[HSE06 on r2SCAN geometries] amorphous In-Ga-Zn oxide (In:Ga:Zn = 5:1:3), In atom (bonded to 6 O; 3.63 Å from the defect) at an O vacancy with one H 3.0 Å away (charge -1; as H on metal; the missing O was bonded to 1 Ga and 2 Zn; the metals nearest to the vacant site are Ga at 1.6 Å, Zn at 1.7 Å, Zn at 2.0 Å, Zn at 3.0 Å and Zn at 3.2 Å) (remark: such values missed their lab check, which had only other elements; a learned potential made the glass; it may ionize in a larger cell; metals trap two of the electrons, and in HSE06 such forms are almost never as stable as charge +1; the sign means little, as η is near 1): ¹¹⁵In NQCC (C_Q) = 252 MHz
[r2SCAN-D4//ωB97X-D3(BJ)] the gas-phase ion-pair formation e⁻ + Zr(SiMe3)(OMe)3 → Zr(OMe)3⁺ + SiMe3⁻ + e⁻ (remark: not checked against measurements): thermochemical threshold at 0 K = 7.50 eV